Calculated properties

When cobalt monoboride (CoB) (Pnma) is calculated with SCAN (remark: doubtful), the density of states within about 0.2 eV of the Fermi energy is 0.168 states/eV per atom.

We ran DFT (PBE) on TlIn2 (P6/mmm) (fixed TlBi2 cell) and found that its density of states within about 0.2 eV of the Fermi energy is 0.557 states/eV per atom and its mean magnitude of the group velocity on the Fermi surface is 8.787 10⁵ m/s.

When layered lithium nickel oxide (R-3m) is calculated with WC, the density of states within about 0.2 eV of the Fermi energy is 0.609 states/eV per atom, the mean magnitude of the group velocity on the Fermi surface is 1.592 10⁵ m/s, the near-EF spin polarization is 99.98 % and the maximum local spin moment is 0.780 μ_B.

We ran rSCAN on W2MoGeSi5 (I4mm) and found that its density of states within about 0.2 eV of the Fermi energy is 0.075 states/eV per atom.

We ran DFT (r2SCAN) on TiGe (P6_3/mmc) and found that its density of states within about 0.2 eV of the Fermi energy is 0.260 states/eV per atom and its mean magnitude of the group velocity on the Fermi surface is 3.091 10⁵ m/s.

We ran PBE+D3(BJ) on HAsSe3 (R-3) and found that its density of states within about 0.2 eV of the Fermi energy is 0.491 states/eV per atom.

We ran DFT (PBEsol) on HfIrSi2 (Pmma) and found that its density of states within about 0.2 eV of the Fermi energy is 0.548 states/eV per atom.

When WReO6 (P4/mmm) (under biaxial strain of -1.2% in the (001) plane) is calculated with DFT (PBEsol), the density of states within about 0.2 eV of the Fermi energy is 0.164 states/eV per atom, the elastic strain energy is 9.427 meV/atom and the direction-averaged in-plane stress σip (positive for tension) is -9.021 GPa.

When La2RuAlO6 (P4/mmm) is calculated with DFT (PBE), the density of states within about 0.2 eV of the Fermi energy is 0.291 states/eV per atom and the near-EF spin polarization is -24.19 %.

As measured, unstrained CoFe (Pm-3m) has an ordered moment of 2.9 μB (for Fe, ordered alloy, neutron diffraction and magnetometer). When CoFe (Pm-3m) (under uniaxial strain of +2% in the [111] direction) is calculated with RPBE, the density of states within about 0.2 eV of the Fermi energy is 0.638 states/eV per atom, the near-EF spin polarization is -55.34 % and the maximum local spin moment is 2.894 μ_B.

When Hf2Pd (I4/mmm) is calculated with DFT (PBE), the density of states within about 0.2 eV of the Fermi energy is 0.655 states/eV per atom.

When SiC (P63/mmc) is calculated with DFT (PBEsol), the density of states within about 0.2 eV of the Fermi energy is 0.121 states/eV per atom.

We ran DFT (r2SCAN) on SrMgOsO4 (I4mm) and found that its density of states within about 0.2 eV of the Fermi energy is 0.369 states/eV per atom.

We ran DFT (PBEsol) on erbium niobate (ErNbO4) (I-4m2) and found that its density of states within about 0.2 eV of the Fermi energy is 1.635 states/eV per atom, its near-EF spin polarization is -100 % and its maximum local spin moment is 2.844 μ_B.

When Ge2Sn5C (Pm) is calculated with DFT (PBEsol), the density of states within about 0.2 eV of the Fermi energy is 0.246 states/eV per atom.

When HfZrCN (R3m) (under biaxial strain of -2.4% in the (0001) plane) is calculated with DFT (LDA), the density of states within about 0.2 eV of the Fermi energy is 0.246 states/eV per atom and the mean magnitude of the group velocity on the Fermi surface is 8.445 10⁵ m/s.

We ran DFT (r2SCAN) on Sr2FeTaO6 (P4/mmm) (under uniaxial strain of +1.5% in the [100] direction) and found that its density of states within about 0.2 eV of the Fermi energy is 0.137 states/eV per atom, its near-EF spin polarization is -65.57 %, its maximum local spin moment is 4.003 μ_B, its elastic strain energy is 2.537 meV/atom and its uniaxial stress (tension positive) is 4.397 GPa.

We ran DFT (r2SCAN) on TaMoS2Se2 (P-6m2) and found that its density of states within about 0.2 eV of the Fermi energy is 0.417 states/eV per atom.

When MoReS4 (P-6m2) is calculated with DFT (LDA), the density of states within about 0.2 eV of the Fermi energy is 0.555 states/eV per atom.

We ran DFT (PBE) on Li3Al2 (R-3m) (fixed Li3In2 cell) and found that its density of states within about 0.2 eV of the Fermi energy is 0.230 states/eV per atom, its Drude plasma energy ħω_p averaged over directions is 4.673 eV, its in-plane Drude plasma frequency is 4.783 eV, its c-axis unscreened plasma energy is 4.445 eV, its ρ × λ (directional average) is 18.86 10⁻¹⁶ Ω m² and its ab-plane ρ × λ is 17.81 10⁻¹⁶ Ω m².

We ran DFT (LDA) on LaScGe (I4/mmm) and found that its density of states within about 0.2 eV of the Fermi energy is 1.293 states/eV per atom.

We ran DFT (PBEsol) on Ti2V2Si3Hf (Pmmm) and found that its density of states within about 0.2 eV of the Fermi energy is 0.772 states/eV per atom.

When TiMo2CrB4 (Amm2) (-2% biaxial strain in the (100) plane) is calculated with DFT (PBEsol), the density of states within about 0.2 eV of the Fermi energy is 0.544 states/eV per atom.

We ran DFT (r2SCAN) on Si5C3 (Cm) (under biaxial strain of -1.6% in the (001) plane) and found that its density of states within about 0.2 eV of the Fermi energy is 0.109 states/eV per atom, its elastic strain energy is 5.618 meV/atom and its direction-averaged in-plane stress σip (positive for tension) is -4.569 GPa.